According to r²SCAN+rVV10 with HSE06 band edges, the Fe(110)/1L HfS2 contact (remark: this method failed a lab check: a barrier's change between two contacts, against spectra) has an electron barrier of 0.341 eV and a hole barrier of 1.712 eV.

At the r²SCAN+rVV10 level, the hexagonal MoN(11-20)/α2-Ti3Al(0001) interface shows a work of separation of 5.38 J/m², a shortest distance across of 2.08 Å and a contact potential of -0.28 eV.

According to r²SCAN+rVV10, the orthorhombic VB(010)/C15 YPt2(110) interface has a work of separation of 4.06 J/m², a shortest distance across of 2.23 Å and a contact potential of -0.57 eV.

At the r²SCAN+rVV10 with HSE06 band edges level, the Pt3Sn(111)/matlockite-type LaOCl(001) interface shows an electron barrier of 2.49 eV.

At the r2SCAN meta-GGA level, interfacial Si occupying the Ga site in the TiN(111)/GaN(10-10) junction (3.03×10¹⁴/cm²) (remark: another sort of site lies lower; a lone dopant may differ; an idealized interface; this method failed its lab check on Si and Ge) shows an energy relative to the main interface site (in place of Ga, in the interior of GaN) of 2.14 eV, an energy relative to the main interface site (in place of Ga, in the sixth atomic layer of GaN) of 1.77 eV, an energy relative to the main interface site (in place of Ga, in the third atomic layer of GaN) of 1.14 eV, an energy relative to the main interface site (in place of Ga, in the second atomic layer of GaN) of 0.00 eV, an energy relative to the main interface site (in place of Ga, in the first atomic layer of GaN) of 0.25 eV and an energy relative to the main interface site (in place of Ti, in the first atomic layer of TiN) of -0.21 eV.

At the r2SCAN meta-GGA level, TiN(001)/Si(001) interface with C substituted for Si (0.67×10¹⁴/cm²) (remark: an idealized interface; this method failed its lab check) shows a segregation energy (from the interior of Si) of -0.87 eV and a shift of the electron barrier (doped less clean) of -0.08 eV.

According to r2SCAN meta-GGA, CoSi2 on Si(001), with segregated Au has an interface energy of 1.24 J/m².

According to r2SCAN meta-GGA, Fe3Be on amorphous SiO2 (remark: a learned potential made the glass) has an effective work function of 4.132 eV and a work function of the parted electrode of 4.207 eV.